1. methyl-functionalized amorphous SiO$_{2}$ (model of SiOCH) with 2.8 Si-CH$_{3}$/nm² and 1.4 OH/nm², GeCl4 adsorbed, simulation cell cross-section 1.45 nm²: r2SCAN+rVV10 (remark: not checked against measurements; one patch of a glass that a learned potential made; the slab may have a lower form) adsorption energy of the intact molecule, negative when bound -0.48 eV
2. pristine TiN(100), bis(ethylbenzene)molybdenum adsorbed on a full inhibitor layer of 3-hexyne (bound by hexyne → C6H9* + ½ H2; 2.8 per nm²), simulation cell cross-section 1.78 nm²: rev-vdW-DF2//r2SCAN+rVV10 (remark: not checked against measurements; a structure isn't fully relaxed; its electronic state is in doubt) adsorption energy of the intact molecule, negative when bound -0.72 eV
3. a-Si$_{3}$N$_{4}$ slab terminated by NH$_{2}$ (4.3 nm⁻²) and NH (4.3 nm⁻²), RuO4 adsorbed on a full inhibitor layer of octylphosphonic acid (bound by OctPO3H2 + NH2* → PC8H18O3* + NH3; 4.3 per nm²), simulation cell cross-section 1.16 nm²: r2SCAN+rVV10 (remark: not checked against measurements; one patch of a glass that a learned potential made; the slab has a lower form) adsorption energy of the intact molecule, negative when bound -0.47 eV
4. bare (110) face of tungsten, bis(cyclopentadienyl)dimethylhafnium adsorbed on a full inhibitor layer of butanethiol (bound by BuSH → C4H9* + S* + ½ H2; 2.7 per nm²), simulation cell cross-section 1.48 nm²: r2SCAN+rVV10 (remark: not checked against measurements) adsorption energy of the intact molecule, negative when bound -0.78 eV
5. bare Ru(0001), RuO4 adsorbed on a full inhibitor layer of CF3COOH (bound by CF3COOH → C2O2F3* + ½ H2; 6.3 per nm²), 1.57 nm² cell: rev-vdW-DF2//r2SCAN+rVV10 (remark: not checked against measurements; it binds more strongly between the inhibitors) adsorption energy of the intact molecule, negative when bound -0.19 eV
6. amorphous Al$_{2}$O$_{3}$ surface bearing 7.2 OH groups per nm², MoCl5 adsorbed on a full inhibitor layer of hexafluoroacetylacetone (enol) (bound by Hhfac + OH* → C5HO2F6* + H2O; 2.7 per nm²), simulation cell cross-section 1.11 nm²: HSE06-D3(BJ)//r2SCAN+rVV10 (remark: not checked against measurements; one patch of a glass that a learned potential made; the slab has a lower form) adsorption energy of the intact molecule, negative when bound -0.46 eV